r2SCAN run on C [Fd-3m, #227], complex of a substitutional O impurity and a substitutional Mg impurity, charge -1, Cs symmetry, atom: the defect's O, with 2 C and 1 Mg as neighbours finished: largest eigenvalue of the on-site force-constant matrix (all other atoms held fixed) = 47.1 eV/Å², middle eigenvalue of the on-site force-constant matrix with all other atoms held fixed = 37.3 eV/Å², self-force constant along the softest principal axis with the rest of the lattice frozen = 19.5 eV/Å²
r2SCAN run on Si-I, complex of F in an interstitial position and a substitutional Au impurity, charge 0, C1 symmetry, atom: the defect's F, with 1 Si as neighbours (remark: the ground state's spin is unsure; further local modes may be missing) finished: largest eigenvalue of the on-site force-constant matrix (all other atoms held fixed) = 31.8 eV/Å², middle eigenvalue of the on-site force-constant matrix with all other atoms held fixed = 0.94 eV/Å², self-force constant along the softest principal axis with the rest of the lattice frozen = 0.68 eV/Å²
r2SCAN run on beta-Ga2O3, complex of H in an interstitial position and a substitutional Mg impurity at the Ga site, charge 0, at a 6-fold site of Ga, C1 symmetry, atom: the defect's H, with 1 O as neighbours finished: largest eigenvalue of the on-site force-constant matrix (all other atoms held fixed) = 41.8 eV/Å², middle eigenvalue of the on-site force-constant matrix with all other atoms held fixed = 4.63 eV/Å², self-force constant along the softest principal axis with the rest of the lattice frozen = 1.45 eV/Å², ΔZPE (H − D, harmonic approximation) = 90 meV
r2SCAN run on monoclinic HfO2 [P21/c, #14], complex of a substitutional Mg impurity at the Hf site and a substitutional C impurity at the O site, charge -2, at a 3-fold site of O, C1 symmetry, atom: the defect's C, with 1 O and 3 Hf as neighbours finished: largest eigenvalue of the on-site force-constant matrix (all other atoms held fixed) = 24.9 eV/Å², middle eigenvalue of the on-site force-constant matrix with all other atoms held fixed = 10.7 eV/Å², self-force constant along the softest principal axis with the rest of the lattice frozen = 8.67 eV/Å²
r2SCAN run on α-quartz SiO2, complex of a native O interstitial and a substitutional Hf impurity at the Si site, charge -1, C1 symmetry, atom: the defect's O, with 1 Si, 1 Hf and 1 O as neighbours finished: largest eigenvalue of the on-site force-constant matrix (all other atoms held fixed) = 18.6 eV/Å², middle eigenvalue of the on-site force-constant matrix with all other atoms held fixed = 15.8 eV/Å², self-force constant along the softest principal axis with the rest of the lattice frozen = 5.32 eV/Å²
r2SCAN run on ZB InP, complex of a substitutional S impurity at the P site and a substitutional C impurity at the P site, charge 0, Cs symmetry, atom: the defect's C, with 4 In as neighbours finished: largest eigenvalue of the on-site force-constant matrix (all other atoms held fixed) = 12.6 eV/Å², middle eigenvalue of the on-site force-constant matrix with all other atoms held fixed = 11.9 eV/Å², self-force constant along the softest principal axis with the rest of the lattice frozen = 10.9 eV/Å²
r2SCAN run on wurtzite AlN [P63mc, #186], complex of a substitutional C impurity at the N site and a substitutional Be impurity at the Al site, charge 0, C3v symmetry, atom: the defect's C, with 3 Al as neighbours finished: largest eigenvalue of the on-site force-constant matrix (all other atoms held fixed) = 23.0 eV/Å², middle eigenvalue of the on-site force-constant matrix with all other atoms held fixed = 22.9 eV/Å², self-force constant along the softest principal axis with the rest of the lattice frozen = 7.50 eV/Å²
r2SCAN run on β-Si3N4, antisite N on the Si sublattice, charge -1, C1 symmetry, atom: the defect's N, with 2 N as neighbours (remark: the defect has a further local mode, which wasn't calculated) finished: largest eigenvalue of the on-site force-constant matrix (all other atoms held fixed) = 39.6 eV/Å², middle eigenvalue of the on-site force-constant matrix with all other atoms held fixed = 31.4 eV/Å², self-force constant along the softest principal axis with the rest of the lattice frozen = 11.2 eV/Å²
r2SCAN run on 4H-SiC [P63mc], B on C's site next to interstitial F, 4H polytype, charge 0, Cs symmetry, atom: the defect's F, with 1 B and 1 Si as neighbours finished: largest eigenvalue of the on-site force-constant matrix (all other atoms held fixed) = 46.6 eV/Å², middle eigenvalue of the on-site force-constant matrix with all other atoms held fixed = 6.12 eV/Å², self-force constant along the softest principal axis with the rest of the lattice frozen = 3.04 eV/Å²
r2SCAN run on corundum (Al2O3), substitutional Si impurity at the Al site, charge -1, C3 symmetry, atom: the defect's Si, with 3 O as neighbours finished: largest eigenvalue of the on-site force-constant matrix (all other atoms held fixed) = 32.3 eV/Å², middle eigenvalue of the on-site force-constant matrix with all other atoms held fixed = 32.3 eV/Å², self-force constant along the softest principal axis with the rest of the lattice frozen = 25.2 eV/Å²
r2SCAN run on c-BN, complex of H in an interstitial position and a vacant B site, charge 0, C3v symmetry, atom: the defect's H, with 1 N as neighbours finished: largest eigenvalue of the on-site force-constant matrix (all other atoms held fixed) = 37.8 eV/Å², middle eigenvalue of the on-site force-constant matrix with all other atoms held fixed = 5.35 eV/Å², self-force constant along the softest principal axis with the rest of the lattice frozen = 5.19 eV/Å², ΔZPE (H − D, harmonic approximation) = 99 meV
r2SCAN run on diamond-cubic Ge [Fd-3m], interstitial O next to interstitial O, at the measured lattice, charge 0, Cs symmetry, atom: one of the defect's two O, with 2 Ge as neighbours finished: largest eigenvalue of the on-site force-constant matrix (all other atoms held fixed) = 33.4 eV/Å², middle eigenvalue of the on-site force-constant matrix with all other atoms held fixed = 11.8 eV/Å², self-force constant along the softest principal axis with the rest of the lattice frozen = 1.43 eV/Å²